Simulation summary

With r2SCAN+rVV10, we obtain for MeOH adsorbed on 4H-SiC(000-1), with one H on each top C atom (molecular adsorbate, areal density 1.02 nm⁻²) an adsorption-induced deformation energy of the surface of 0.01 eV, a molecular deformation energy on adsorption of 0.00 eV, an adsorbate-surface interaction energy E_int at the adsorbed geometry of -0.26 eV, a change in nonlocal dispersion energy on adsorption of -0.14 eV, a zero-point energy change upon adsorption (ΔZPE) of 0.03 eV and a maximum adsorbate vibrational wavenumber (harmonic approximation) of 3769 cm⁻¹.
With HSE06 hybrid DFT, we obtain for O interstitial defect in amorphous InGaZnO₄, cooling rate = 3 K/ps (at a site where it rests at charge 0 as a peroxide ion, with O bonded to In at 2.19 Å, In at 2.22 Å, Zn at 2.26 Å, and O bonded to Ga at 2.10 Å, Zn at 2.11 Å) (remark: a learned potential made the glass; not checked against measurements, and a related check on crystals missed; a single hole may be bound too weakly; one site in one model) an Ec − ε(-1/0) of 1.02 eV and an ε(-1/0) − Ev of 1.71 eV.
Calculations on HCOOH adsorbed on Rh(211) precovered with 9.4 CO per nm² (1.07 nm² cell) with rev-vdW-DF2 yield a d_min(O–Rh), adsorbate O to surface Rh of 2.22 Å, a d_max(O-C) within the adsorbate of 1.31 Å, an intramolecular C–H bond length of the adsorbed species of 1.10 Å and an intramolecular O–H bond length of the adsorbed species of 0.99 Å.
Calculations on substitutional K on the Si site in TiSi₂ [No. 63] (lowest-energy inequivalent site, rich limits bounded by the elemental phases or spontaneous vacancy formation, competing compounds not considered) with r2SCAN meta-GGA (remark: not checked against measurements) yield a solution energy of K under Ti-rich conditions, relative to bulk K of 4.76 eV and a solution energy of K under Si-rich conditions, relative to bulk K of 5.47 eV.